First-principles data

Crystal & Symmetry & Case & Method & Result \\
\hline
CsAlS2 & C2/c & uniaxial strain ε = +1.6% along [010] & DFT-PBEsol & static relative permittivity 8 \\
In3Ga2B2N7 & R3m & - & DFT-HSE06 & calculated band gap 1.0 eV \\
Ta2CoP & Amm2 & - & DFT-r2SCAN & formation energy -0.6 eV per atom \\
Na2HgCl4 & Cmmm & - & PET-OMAD-S+D3(BJ) (machine-learned potential) & volume per atom 23 Å³/atom \\